First-principles data

Formula  Space group  Theory  Remark  ΔE_mix vs. P4mm BaSrGa2Al2 and P4mm BaSrIn2Al2 [meV atom⁻¹]
Al2 Ba1 Ga1 In1 Sr1  Imm2  rMS-RPBEl  doubtful: it includes the strain energy of another functional's geometry  6.731